## the reaction SiH2Cl2* → SiH2Cl* + Cl* on Co/Si-terminated CoSi(100) precovered with 2.6 acac per nm², 1.56 nm² cell, acac: acetylacetonate
rev-vdW-DF2 results
remark: this method missed its lab check on clean surfaces' barriers; the barrier may be too low, as DFT didn't follow the whole path
transition-state energy relative to the separately adsorbed products: 1.41 eV
transition-state energy relative to the gas-phase reactant: 0.43 eV

## SiCl₂* dissociation into SiCl* and Cl* on Si-terminated Mo₃Si(110) with 14.8 preadsorbed F atoms per nm², periodic surface cell of 1.35 square nanometres
optB88-vdW//rev-vdW-DF2 results
remark: the same calculation in rev-vdW-DF2 missed its lab check on clean surfaces' barriers; the surface itself rearranges; the layer rearranges into a higher form than its reference, and a lower one may exist; the layer has a lower arrangement that the search missed; the barrier may be too high, as the path starts above the reactants' lowest state; counts from the reactant's rearranged layer; the top may be too high, as its layer is in a higher form than the reactant's; may include a further rebuilding of the surface; only an estimate, as no saddle converged
transition-state energy relative to the separately adsorbed products: 1.22 eV

## elementary step SiH₂I₂* → SiHI₂* + H* on NiSi₂(111) (Si termination) with PF₃ pre-adsorbed at 1.7 per nm², periodic surface cell of 1.15 square nanometres
RPBE//rev-vdW-DF2 results
remark: an adsorbed state may be short-lived
transition-state energy relative to the separately adsorbed products: 1.60 eV

## dissociation Si₂H₆* → SiH₃SiH₂* + H* on the mixed Ru/Si-terminated RuSi(110) surface (CsCl structure) precovered with 6.2 CO per nm², periodic surface cell of 0.97 square nanometres
rev-vdW-DF2 results
remark: this method missed its lab check on clean surfaces' barriers; the saddle has no imaginary mode on a rigid slab
transition-state energy relative to the separately adsorbed products: 0.93 eV

## reaction H2O2* → 2 OH* on Ir(111) precovered with 1.9 hfac per nm², 1.61 nm² cell, hfac: hexafluoroacetylacetonate
r2SCAN+rVV10//rev-vdW-DF2 results
remark: the same calculation in rev-vdW-DF2 missed its lab check on clean surfaces' barriers; the layer rearranges into a higher form than its reference, and a lower one may exist; the saddle has no imaginary mode on a rigid slab; the saddle is mainly another motion than the bond's breaking; the top lies below the separated reactants or products
transition-state energy relative to the separately adsorbed products: 2.49 eV

## elementary step O₂* → 2O* on Rh(211) with a Cl precoverage of 5.6 × 10¹⁴ atoms/cm², periodic surface cell of 1.07 square nanometres
r2SCAN+rVV10//rev-vdW-DF2 results
remark: the same calculation in rev-vdW-DF2 missed its lab check on clean surfaces' barriers; the saddle is mainly another motion than the bond's breaking; the slab's lower magnetic state isn't used
transition-state energy relative to the separately adsorbed products: 2.09 eV
transition-state energy relative to that on the clean surface, both referenced to the gas phase: 0.81 eV

## the reaction SiH4* → SiH3* + H* on Si-terminated tetragonal MoSi2(112) precovered with 4.8 Cl per nm², 1.24 nm² cell
r2SCAN+rVV10//rev-vdW-DF2 results
remark: the same calculation in rev-vdW-DF2 missed its lab check on clean surfaces' barriers; the surface itself rearranges; the layer rearranges into a higher form than its reference, and a lower one may exist; the saddle has no imaginary mode on a rigid slab
transition-state energy relative to the separately adsorbed products: 0.58 eV

## SiH₂I₂(ads) → SiH₂I(ads) + I(ads) on NbSi₂(10-12) (Si termination, Si precoverage 13.7 nm⁻²), periodic surface cell of 1.53 square nanometres
optB88-vdW//rev-vdW-DF2 results
remark: the same calculation in rev-vdW-DF2 missed its lab check on clean surfaces' barriers; the surface itself rearranges; the layer has a lower arrangement that the search missed
transition-state energy relative to the separately adsorbed products: 1.47 eV

## adsorbed HCOOH → adsorbed CHOH + adsorbed O on Ru(0001) bearing 3.1 Me-amd ligands per nm², 1.59 nm² cell, Me-amd: N,N'-dimethylacetamidinate
r2SCAN+rVV10//rev-vdW-DF2 results
remark: the same calculation in rev-vdW-DF2 missed its lab check on clean surfaces' barriers; an adsorbed state may be short-lived
transition-state energy relative to the separately adsorbed products: 1.67 eV

## surface reaction BH₃(ads) + I(ads) → BH₂(ads) + HI(ads) on Mo(321) bearing 6.3 preadsorbed I per nm², periodic surface cell of 1.11 square nanometres
rev-vdW-DF2 results
remark: this method missed its lab check on clean surfaces' barriers; an adsorbed state may be short-lived; the barrier may be too high, as the path starts above the reactants' lowest state; the layer rearranges into a higher form than its reference, and a lower one may exist
transition-state energy relative to the separately adsorbed products: 0.92 eV

## the reaction Al(CH3)2Cl* → Al(CH3)2* + Cl* on Al/Ni-terminated NiAl(110) precovered with 7.5 CH3 per nm², 0.94 nm² cell
r2SCAN+rVV10//rev-vdW-DF2 results
remark: the same calculation in rev-vdW-DF2 missed its lab check on clean surfaces' barriers; the layer rearranges into a higher form than its reference, and a lower one may exist; an adsorbed state may be short-lived; the layer has a lower arrangement that the search missed; the barrier may be far too high, as the path may not begin at the reactant's lowest pose
transition-state energy relative to the separately adsorbed products: 0.83 eV

## dissociation of adsorbed SiHCl₃ into adsorbed SiHCl₂ and adsorbed Cl on Ni-terminated δ-Ni₂Si(100), axes ordered b < a < c, at a CH₂CHCH₂ precoverage of 2.9 nm⁻², periodic surface cell of 1.05 square nanometres
RPBE//rev-vdW-DF2 results
remark: the barrier may be too high, as the path starts above the reactants' lowest state; the layer rearranges into a higher form than its reference, and a lower one may exist
transition-state energy relative to the separately adsorbed products: 0.85 eV
transition-state energy relative to the gas-phase reactant: 1.25 eV
transition-state energy relative to that on the clean surface, both referenced to the gas phase: 1.57 eV

## reaction SiH3CH3* → CH3* + SiH3* on Si-terminated PtSi(011) (axes b < a < c) precovered with 15.8 Si per nm², periodic surface cell of 1.58 square nanometres
RPBE//rev-vdW-DF2 results
remark: the surface itself rearranges; the layer rearranges into a lower form than its reference; the search may have missed a lower arrangement of the layer
transition-state energy relative to the separately adsorbed products: 3.08 eV

## reaction AlH(CH₃)₂* → AlH(CH₃)* + CH₃* on Al-terminated RuAl(100) precovered with 11.2 CO per nm², periodic surface cell of 1.07 square nanometres
RPBE//rev-vdW-DF2 results
remark: the layer rearranges into a higher form than its reference, and a lower one may exist; an adsorbed state may be short-lived; the barrier may be too low, as DFT didn't follow the whole path
transition-state energy relative to the separately adsorbed products: 0.83 eV

## surface reaction SiH₃CH₃(ads) → SiH₂CH₃(ads) + H(ads) on Ni/Si-terminated NiSi(111) initially covered with PF₃ at 2.6 per nm², periodic surface cell of 1.16 square nanometres
optB88-vdW//rev-vdW-DF2 results
remark: the same calculation in rev-vdW-DF2 missed its lab check on clean surfaces' barriers; the layer rearranges into a higher form than its reference, and a lower one may exist
transition-state energy relative to the separately adsorbed products: 1.71 eV

## the reaction Si3H8* → SiH3SiHSiH3* + H* on Si-terminated IrSi(011) (axes b < a < c) precovered with 2.5 CH2CHCH2 per nm², 1.57 nm² cell
RPBE//rev-vdW-DF2 results
remark: the layer rearranges into a higher form than its reference, and a lower one may exist; an adsorbate has partly split
transition-state energy relative to the separately adsorbed products: 2.43 eV

## O loss from WOCl₄* to form WCl₄* and O* on the Si-terminated (112) facet of tetragonal-phase WSi₂ already carrying 14.5 Si adatoms per nm², periodic surface cell of 1.24 square nanometres
RPBE//rev-vdW-DF2 results
remark: the surface itself rearranges; an adsorbed state may be short-lived; the layer rearranges into a lower form than its reference; the barrier may be too high, as the path starts above the reactants' lowest state; the saddle has no imaginary mode on a rigid slab; the search may have missed a lower arrangement of the layer; further bonds break past the saddle
transition-state energy relative to the separately adsorbed products: 1.88 eV

## the reaction H2* → 2 H* on Al/Rh-terminated RhAl(110) precovered with 3.0 N(CH3)2 per nm², 1.01 nm² cell
rev-vdW-DF2 results
remark: this method missed its lab check on clean surfaces' barriers
transition-state energy relative to the separately adsorbed products: 0.69 eV
transition-state energy relative to the gas-phase reactant: -0.29 eV
transition-state energy relative to that on the clean surface, both referenced to the gas phase: 0.22 eV

## elementary step SiHCl₃* → SiHCl₂* + Cl* on CoSi₂(111) (Si termination) with CH₂CHCH₂ pre-adsorbed at 6.3 per nm², periodic surface cell of 1.12 square nanometres
RPBE//rev-vdW-DF2 results
remark: the surface itself rearranges; the layer rearranges into a higher form than its reference, and a lower one may exist; an adsorbed state may be short-lived; the search may have missed a lower arrangement of the layer; the barrier may be too low, as DFT didn't follow the whole path
transition-state energy relative to the separately adsorbed products: 2.95 eV

## SiH₄(ads) → SiH₃(ads) + H(ads) on TaSi₂(10-12) (Si termination, Si precoverage 11.8 nm⁻²), periodic surface cell of 1.53 square nanometres
RPBE//rev-vdW-DF2 results
transition-state energy relative to the separately adsorbed products: 1.74 eV
transition-state energy relative to the gas-phase reactant: 0.70 eV